First-principles data

Task: estimate the DFT (r2SCAN) result for Zr3Si2AsS3 [Pmmn].
Answer: density 5.30 g cm⁻³, energy above the convex hull of competing phases 36 meV atom⁻¹, cohesive energy per atom 5.58 eV per atom and D(E<sub>F</sub>) 0.26 per eV per atom

Q: What does r2SCAN+U give for La2MnO4 [P42/ncm]?
A: The density is 6.39 g cm⁻³ and the energy above the convex hull of competing phases is 71 meV atom⁻¹.

Task: estimate the DFT (r2SCAN) result for Sn<sub>9</sub>Pd<sub>6</sub>Zr<sub>5</sub> [R3m, No. 160].
Answer: density 7.78 g cm⁻³, energy above the convex hull of competing phases 59 meV atom⁻¹, cohesive energy per atom 4.76 eV per atom and D(E<sub>F</sub>) 0.14 per eV per atom

Task: estimate the DFT (r2SCAN) result for Ta<sub>4</sub>Zr<sub>5</sub>C<sub>5</sub>N<sub>4</sub> [P-3m1, No. 164] (spin-unpolarized).
Answer: density 10.13 g cm⁻³, cohesive energy per atom 7.73 eV per atom and D(E<sub>F</sub>) 0.339 per eV per atom

Q: What does r2SCAN+rVV10 give for RhNaSeS [R3m, No. 160]?
A: The density is 5.26 g cm⁻³, the energy above the convex hull of competing phases is 21 meV atom⁻¹ and the cohesive energy per atom is 4.06 eV per atom.

Task: estimate the DFT (r2SCAN) result for Sc3RuC4 [Immm].
Answer: density 5.12 g cm⁻³, energy above the convex hull of competing phases -93 meV atom⁻¹, cohesive energy per atom 6.69 eV per atom and D(E<sub>F</sub>) 0.32 per eV per atom

Q: What does r2SCAN+rVV10 give for Ti<sub>2</sub>GaCsO<sub>6</sub> [Immm, No. 71]?
A: The density is 4.57 g cm⁻³, the energy above the convex hull of competing phases is 20 meV atom⁻¹ and the cohesive energy per atom is 5.96 eV per atom.

Task: estimate the DFT (r2SCAN) result for TiScC [R-3m, No. 166].
Answer: density 3.78 g cm⁻³, energy above the convex hull of competing phases 72 meV atom⁻¹, cohesive energy per atom 6.07 eV per atom and D(E<sub>F</sub>) 0.45 per eV per atom